Simulation summary

Within r2SCAN+SOC, Y4Sc [I4/m, no. 87] is found to have a ΔH_f of 0.1 eV atom⁻¹.
YCo2NiB [P4/mmm, no. 123] was studied in RPA@r2SCAN, where its ΔH_f equals -0.3 eV atom⁻¹.
WMoO4 [Imm2, no. 44] was studied in optB86b-vdW (remark: doubtful: it includes the strain energy of another functional's geometry), where its ΔH_f equals -1.7 eV atom⁻¹.
Within SevenNet-0 (machine-learned potential), KAuSe2 [P4/mbm, no. 127] is found to have a ΔH_f of -0.6 eV atom⁻¹.
Within TM, SrSnC [P4/nmm, no. 129] is found to have a ΔH_f of 0.2 eV atom⁻¹.
Within GGA-PBEsol, ZrNbCN [Pmma, no. 51] is found to have a ΔH_f of -1.2 eV atom⁻¹.
Au6InSn [Fm-3m, no. 225] was studied in GAM, where its ΔH_f equals -0.1 eV atom⁻¹.
YInSc2Ga2N6 [Cm] was studied in HSE06 hybrid DFT, where its ΔH_f equals -0.9 eV atom⁻¹.
Al2Se2S [Cm, no. 8] was studied in PBEsol+D3(BJ) (remark: doubtful: it includes the strain energy of another functional's geometry), where its ΔH_f equals -1.0 eV atom⁻¹.
Fr2LuAgI5Br [I4mm, no. 107] was studied in GGA-PBEsol, where its ΔH_f equals -1.4 eV atom⁻¹.
Within rSCAN, Hf3Sb [Pm-3m, no. 221] is found to have a ΔH_f of -0.3 eV atom⁻¹.
In2AlGaS4 [I-42m, no. 121] was studied in HSE06 hybrid DFT, where its ΔH_f equals -0.8 eV atom⁻¹.
Within MACE-MPA-0 (machine-learned potential), L12 Ni3Sn is found to have a ΔH_f of -0.2 eV atom⁻¹. Experimentally, Ni3Sn (MgCd3 type, P63/mmc) has a formation enthalpy of -24.6 kcal/mol (298 K).
Within PET-MAD-S 1.6 (machine-learned potential), PbCdSTe [Cm, no. 8] is found to have a ΔH_f of -0.6 eV atom⁻¹.
Within PET-OMat-S (machine-learned potential), CdIn2S4 (cadmium indium sulfide) [I4/m, no. 87] is found to have a ΔH_f of -0.5 eV atom⁻¹.
AgAuO2 [Pmmm] was studied in DFT-LDA, where its ΔH_f equals -0.3 eV atom⁻¹.
Sr2ScTaO6 [R-3, no. 148] was studied in r2SCAN+D3(BJ)-ATM, where its ΔH_f equals -3.5 eV atom⁻¹.
Within optB88-vdW, Al7P2As3Sb2 [R3m, no. 160] (remark: doubtful: it includes the strain energy of another functional's geometry) is found to have a ΔH_f of -0.5 eV atom⁻¹.
GeS2O8 [C2/m, no. 12] was studied in r2SCAN+rVV10, where its ΔH_f equals -1.4 eV atom⁻¹.
Within r2SCAN meta-GGA, Al3BP4 [Pmm2, no. 25] is found to have a ΔH_f of -0.5 eV atom⁻¹.
TiAuAl [P-6m2, no. 187] was studied in rev-vdW-DF2, where its ΔH_f equals -0.5 eV atom⁻¹.
NbMo4Pt2Al [P-4m2, no. 115] was studied in SOGGA11, where its ΔH_f equals -0.3 eV atom⁻¹.
Within r2SCAN+rVV10, InGa2AlSb4 [R3m, no. 160] is found to have a ΔH_f of -0.2 eV atom⁻¹.
Within r2SCAN+D3(BJ)-ATM, Al5P3Sb2 [Imm2, no. 44] (remark: doubtful: it includes the strain energy of another functional's geometry) is found to have a ΔH_f of -0.5 eV atom⁻¹.
Within GGA-PBEsol, Al4Pt2GaGe [P-6m2] is found to have a ΔH_f of -0.4 eV atom⁻¹.
Cu3PtCd8 [Pm-3m] was studied in PET-OMAD-S (machine-learned potential), where its ΔH_f equals 0.0 eV atom⁻¹.
La6BiO12 [R-3, no. 148] was studied in BEEF-vdW (remark: doubtful: it includes the strain energy of another functional's geometry), where its ΔH_f equals -3.0 eV atom⁻¹.
PtAu3 [P4/mmm, no. 123] was studied in TPSS, where its ΔH_f equals 0.0 eV atom⁻¹.
Y2TeS [P6_3/mmc, no. 194] was studied in LAK, where its ΔH_f equals -1.8 eV atom⁻¹.
Ni3Ga2Al [P-3m1] was studied in SCAN, where its ΔH_f equals -0.5 eV atom⁻¹.
Ta5VC3 [P3m1, no. 156] was studied in MACE-MPA-0 (machine-learned potential), where its ΔH_f equals -0.6 eV atom⁻¹.
Ag2HgSnSeS3 [Cm] was studied in r2SCAN meta-GGA, where its ΔH_f equals -0.3 eV atom⁻¹.